{"compound": "chalcopyrite CdGeAs2", "space_group": "I-42d", "experiment": "bulk modulus = 70 GPa", "method": "r2SCAN+rVV10", "bulk modulus [GPa]": 64}
{"compound": "Nb12O29", "space_group": "C2/m, #12", "method": "r2SCAN", "bulk modulus [GPa]": 169}
{"compound": "CrTa17N9", "space_group": "P1, #1", "method": "r2SCAN", "bulk modulus [GPa]": 288}
{"compound": "SrCaNd2Co4", "space_group": "Pm, #6", "method": "r2SCAN", "bulk modulus [GPa]": 37}
{"compound": "Mn4N3", "space_group": "I4/mmm, #139", "method": "r2SCAN", "bulk modulus [GPa]": 141}
{"compound": "Ca2MgCdAs2Cl2", "space_group": "P3m1, #156", "method": "r2SCAN", "bulk modulus [GPa]": 21}
{"compound": "HfSe", "space_group": "P-6m2, #187", "method": "r2SCAN", "bulk modulus [GPa]": 136}
{"compound": "La2BiCoTiN3", "space_group": "P4/nmm", "method": "PBEsol", "bulk modulus [GPa]": 112}
{"compound": "LiZr6TiB16", "space_group": "P6/mmm, #191", "method": "r2SCAN", "bulk modulus [GPa]": 228}
{"compound": "YMn3Co2", "space_group": "Cmmm, #65", "method": "r2SCAN", "bulk modulus [GPa]": 95}
{"compound": "Ra2Sr2Ag2PbBi2Te6", "space_group": "R-3m, #166", "method": "r2SCAN+rVV10", "bulk modulus [GPa]": 38}
{"compound": "CeMoO3", "space_group": "Pnma, #62", "method": "r2SCAN+U", "bulk modulus [GPa]": 180}
{"compound": "Ti2WMn2C2", "space_group": "I4/mmm, #139", "method": "PBEsol", "bulk modulus [GPa]": 243}
{"compound": "BaI2", "space_group": "Fm-3m, #225", "method": "r2SCAN", "bulk modulus [GPa]": 21}
{"compound": "Fr4SrCdTe4", "space_group": "I222, #23", "method": "r2SCAN+rVV10", "bulk modulus [GPa]": 15}
{"compound": "BeMn2F6", "space_group": "C2/c", "method": "r2SCAN+U", "bulk modulus [GPa]": 63}
{"compound": "Fe3B2", "space_group": "P4/mbm, #127", "method": "r2SCAN", "bulk modulus [GPa]": 233}
{"compound": "CsGaTe2", "space_group": "C2/c, #15", "method": "r2SCAN", "bulk modulus [GPa]": 11}
{"compound": "TiGe2N4", "space_group": "Imma, #74", "method": "r2SCAN", "bulk modulus [GPa]": 242}
{"compound": "Mn3SnC", "space_group": "Pm-3m, #221", "method": "r2SCAN", "bulk modulus [GPa]": 94}
{"compound": "LiFe3O2Cl6", "space_group": "P-3m1, #164", "method": "r2SCAN+U+rVV10", "bulk modulus [GPa]": 33}
{"compound": "Cd4TeSeS2", "space_group": "I-42m", "method": "r2SCAN+rVV10", "bulk modulus [GPa]": 55}
{"compound": "Fe3S2Cl5", "space_group": "Imm2, #44", "method": "r2SCAN+U+rVV10", "bulk modulus [GPa]": 20}
{"compound": "Rb3Li(BF4)4", "space_group": "Pm, #6", "method": "r2SCAN", "bulk modulus [GPa]": 16}